An O atom (bonded to 1 In, 1 Ga and 2 Zn; 3.43 Å from the defect) at interstitial H (charge +1; as a hydroxyl; nearest metals Ga at 2.6 Å, In at 2.6 Å, Zn at 2.6 Å, Zn at 2.9 Å and Ga at 3.2 Å) in InGaZnO₄ with an amorphous structure was studied in r²SCAN (remark: not checked against measurements; a learned potential made the glass; includes a lasting rearrangement of the glass; without the cell's charged background, about 0.2 eV higher per unit of positive charge; with the core hole its sign may differ), where its O 1s BE shift (initial state only) vs. mean O BE of the defect-free film equals -0.28 eV and its O 1s binding energy shift in the initial-state approximation, relative to the same atom without the defect equals -0.23 eV.